DFT results

wurtzite ZnO [P63mc], Sb on Zn's site, charge +3 | r2SCAN meta-GGA (remark: such values missed their lab check, which had only other elements) | initial-state Zn 2p binding-energy shift from the perfect crystal (mean over 3 atoms 3.1 Å from the defect's centre) 1.75 eV | initial-state Zn 2p binding-energy shift from the perfect crystal (mean over 6 atoms 3.4 Å from the defect's centre) 1.32 eV | initial-state Zn 2p binding-energy shift from the perfect crystal (one atom 3.5 Å from the defect's centre) 1.32 eV | initial-state Zn 2p binding-energy shift from the perfect crystal (one atom 5.4 Å from the defect's centre) 1.82 eV